Computed values

Nb (Im-3m), (110) surface, 9.4 Å film
functional: DFT-PBE
surface energy per unit area: 2.08 J m-2
measured: Nb (Im-3m): mean surface energy = 2.1 J/m² (high temperature, near melting point)

alpha-cristobalite silicon dioxide, neutral hydrogen interstitial, 24-atom cell
functional: DFT-PBEsol
total magnetization of the cell: 1 Bohr magnetons
largest local magnetic moment (spin contribution): 0.365 Bohr magnetons

Ta3Sb (Pm-3n), Pb substituting for Sb, 1 in 8
functional: DFT-PBEsol
remark: doubtful: it includes the strain energy of another functional's geometry
substitution energy E_sub: 1.50 eV

Na4IrO4 (I4/m, #87)
functional: MACE-MPA-0+D3(BJ) (machine-learned potential)
E_form: -1.45 eV per atom

CaSn (Cmcm), (010) surface, 5.7 Å film
functional: MACE-MPA-0 (machine-learned potential)
surface energy per unit area: 0.42 J m-2

α-stannous oxide (P4/nmm, #129), gallium on the tin site, under -0.75% of biaxial strain in the (001) plane, 1 in 16
functional: vdW-DF-C09
average DOS within approximately ±0.4 eV of the Fermi level: 0.097 states/eV per atom

CeLaTe6 (Amm2), sheet, 1 layer
functional: DFT (LDA)
calculated band gap: 0.00 eV

Mo2WO9 (Cmmm, #65)
functional: LDA+U
remark: doubtful: the cell and its end members may not have kept one structure
energy of mixing ΔE_mix (reference states: WO3 and MoO3, both in space group P6/mmm): 0.786 meV per atom

C15 YIr2, neutral vacancy on the yttrium sublattice, 24-atom cell, Y-rich
functional: DFT (r2SCAN)
defect formation energy: 3.52 eV

ruthenium metal, (10-10)-oriented surface, 14.1 Å film
functional: DFT-PBE
average DOS within approximately ±0.2 eV of the Fermi level: 1.282 states/eV per atom

MgAgAs-type ScAuSn, (110)-oriented surface, 6.9 Å film
functional: hybrid DFT (HSE06)
electron work function: 4.39 eV

Ni3Ga2Sb2 (C2/m, #12), (001)-oriented surface, 5.1 Å film
functional: DFT (LDA)
average DOS within approximately ±0.2 eV of the Fermi level: 0.833 states/eV per atom

RhCo (R-3m, #166), (11-20)-oriented surface, 7.8 Å film
functional: DFT-PBEsol
electron work function: 4.48 eV

SnGe2S3Se3 (P31m, #157), free-standing 2D crystal, 1 layer
functional: r²SCAN+rVV10
remark: doubtful
electron affinity: 5.39 eV

β-strontium disilicide (I41/amd, #141), (100)-oriented surface, 4.4 Å film
functional: DFT (r2SCAN)
remark: doubtful: it includes the strain energy of another functional's geometry
surface energy per unit area: 0.90 J m-2

ScVSe2Te2 (P-6m2, #187), bismuth on the selenium site, 1 in 8
functional: PBE+D3(BJ)
unit-cell edge length a: 3.500 Å
c-axis length: 13.47 Å
average distance from the impurity site to the 3 nearest atoms: 2.860 Å
volumetric strain based on volume per atom: 2.909 %